{"compound": "B2 IrAl", "system": "pressure: 6 GPa", "method": "DFT-PBEsol", "lattice parameter a [angstrom]": 2.966, "mass per unit volume [g/cm3]": 13.94, "mean nearest-neighbour distance [angstrom]": 2.569, "shortest Al nearest-neighbour distance [angstrom]": 2.569, "distance from Al to its farthest first-shell neighbor [angstrom]": 2.569, "volume change [%]": -2.285, "experiment": "IrAl (B2, Pm-3m) at ambient pressure: a = 2.988 Å (Ir-rich, nominal 49 at.% Al, ingot alloy, XRD); IrAl (Pm-3m) at ambient pressure: density = 13.709 g/cm³ (X-ray)"}
{"compound": "ZrTiN2", "space_group": "No. 166", "method": "vdW-DF-cx", "electronic DOS in a window of about ±0.2 eV centered on the Fermi energy [states/eV per atom]": 0.396, "mean carrier speed at the Fermi energy [10⁵ m/s]": 6.768}